DFT results

- baddeleyite (ZrO₂), S_O defect, O site surrounded by 3 Zr atoms averaging 2.09 Å away, m_tot(q = +6) = 0 μB, m_tot(q = +5) = 1 μB, q = +6 not in its ground-state configuration: r²SCAN (remark: it has rearranged away from the named sites; one charge is never the lowest (negative U); an unsure charge correction; the host also self-traps holes; such energies were too low in their lab check) vertical valence-band-to-defect transition energy, initial charge +6 3.40 eV
- clean Cu(111) compared with amorphous SiO₂ with an OH density of 4.1 nm⁻², initial uptake of AlCl3 with no inhibitor, p_precursor = 10 Pa: transition-state theory on r²SCAN+rVV10 (no better than guessing on published processes) (remark: this method missed its lab check on sticking probabilities; first steps on ideal surfaces, not a film's selectivity; one patch of a glass that a learned potential made; the reference surface relaxed to a lower form; the slab has a lower form; this approach missed its lab check on selectivity; uptake on Cu(111) may be too high; uptake on SiO2 may be too high) log10 of the ratio of the uptake rate on Cu(111) to that on SiO₂ at 150 °C 0.0
- β-Si3N4(0001) with 6.0 NH2 and 6.0 NH per nm², etch step (*N)2SiF2 + HCOOH(g) → (*N)SiF2(OCHO) + *NH (HCOOH breaking the Si-N back bond; once the site has reacted with 1 HF; the site also has a dative bond to *NH2), 1.50 nm² cell: HSE06-D3(BJ)//r²SCAN+rVV10 with a ωB97M-V cluster correction (remark: r2SCAN+rVV10 missed its lab check on barriers) E_act (adsorbed reactants → TS) 3.27 eV, relative TS energy (separated reactants = 0) 2.48 eV
- Co (P6₃/mmc, hexagonal), (0001) cleavage with Mo replacing Co atoms at the fracture plane, Mo areal density 4.78 nm⁻², i.e. 1 per 4 in-plane primitive cells, uncharged cell, interlayer spacing 1.98 Å at the cut: PBEsol max. atomic magnetic moment (rigid opening displacement δ = 2.2 Å) 1.78 μB, max. atomic magnetic moment (rigid cleavage, fully separated) 1.77 μB
- reaction Ta((CH3)3CN)(N(CH3)2)2* → Ta(N(CH3)2)2* + (CH3)3CN* on N-terminated ε-TaN(10-11): RPBE//rev-vdW-DF2 (remark: the saddle has no imaginary mode on a rigid slab) reaction barrier measured from the adsorbed reactant 1.19 eV
- PhEt adsorbed on Mo(110), PhEt: ethylbenzene: r²SCAN+rVV10//rev-vdW-DF2 (remark: the same calculation in rev-vdW-DF2 missed its lab check) surface binding energy of the adsorbate, Eb (negative if bound) -2.95 eV, formation energy referenced to gas-phase CH₄ and H₂ 5.63 eV
- one Br atom filling a single Mo vacancy 4.1 Å beneath the Si-terminated (110) facet of Mo₃Si: RPBE on rescaled rev-vdW-DF2 geometries (remark: the same calculation in rev-vdW-DF2 missed its lab check on pure metals) formation energy of substitutional Br on the Mo site relative to HBr(g) − 1/2 H₂(g) and Mo(s) 5.21 eV
- amorphous InGaZnO4 (cooled at 270 K/ps), O atom (bonded to 2 Ga and 1 Zn; 3.09 Å from the defect) at interstitial H (charge -1; as H on metal; nearest metals Ga at 1.7 Å, Ga at 1.8 Å, Ga at 2.5 Å, In at 2.8 Å and Ga at 3.2 Å): r²SCAN (remark: not checked against measurements; a learned potential made the glass; usually not the lowest form at this charge; includes a lasting rearrangement of the glass; without the cell's charged background, about 0.2 eV higher per unit of positive charge; with the core hole its sign may differ) initial-state O 1s core-level shift (CLS) from the mean O binding energy in the defect-free film -0.34 eV, defect-induced initial-state shift in the O 1s binding energy of the same atom -0.11 eV